Simulation summary

formula	space group	case	method	remark	result
Al2Au	Fm-3m, No. 225	Rh impurity, rich limits set by the pure elements or spontaneous vacancies, ignoring other compounds	optB86b-vdW on r2SCAN geometries	the same calculation in r2SCAN missed its lab check	Au-rich equilibrium activation enthalpy of diffusion via V_Al, with its most stable site as the zero of energy 3.16 eV; activation energy for Al-vacancy-mediated diffusion at equilibrium under Al-rich conditions, referenced to the most stable site 5.80 eV
Al3Nb	I4/mmm, No. 139	Zn impurity, rich limits set by the pure elements or spontaneous vacancies, ignoring other compounds	r2SCAN meta-GGA	this method missed its lab check	Nb-rich equilibrium activation enthalpy of diffusion via V_Al, with its most stable site as the zero of energy 3.08 eV; activation energy for Al-vacancy-mediated diffusion at equilibrium under Al-rich conditions, referenced to the most stable site 3.72 eV
Al3Ti	I4/mmm, No. 139	Rh impurity, rich limits set by the pure elements or spontaneous vacancies, ignoring other compounds	optB86b-vdW on r2SCAN geometries	the same calculation in r2SCAN missed its lab check; this route is in doubt	Ti-rich equilibrium activation enthalpy of diffusion via V_Al, with its most stable site as the zero of energy 2.67 eV; activation energy for Al-vacancy-mediated diffusion at equilibrium under Al-rich conditions, referenced to the most stable site 4.71 eV
AlNi	Pm-3m, No. 221	V impurity, rich limits set by the pure elements or spontaneous vacancies, ignoring other compounds	r2SCAN meta-GGA	this method missed its lab check	Ni-rich equilibrium activation enthalpy of diffusion via V_Al, with its most stable site as the zero of energy 2.99 eV; activation energy for Al-vacancy-mediated diffusion at equilibrium under Al-rich conditions, referenced to the most stable site 4.70 eV
Al3Ru2	I4/mmm, No. 139	Ca impurity, rich limits set by the pure elements or spontaneous vacancies, ignoring other compounds	optB86b-vdW on r2SCAN geometries	the same calculation in r2SCAN missed its lab check; this route is in doubt	Ru-rich equilibrium activation enthalpy of diffusion via V_Al, with its most stable site as the zero of energy 2.85 eV; activation energy for Al-vacancy-mediated diffusion at equilibrium under Al-rich conditions, referenced to the most stable site 4.99 eV